DFT results

With r2SCAN, we obtain for Be as a dilute alloying solute in orthorhombic Ti3B4 (Immm) a ΔH_sol(Be on B site) of 0.15 eV, an enthalpy of solution of Be substituting for B at the solubility limit of 0.43 eV and a ΔV per Be-for-B substitution of 3.5 Å³.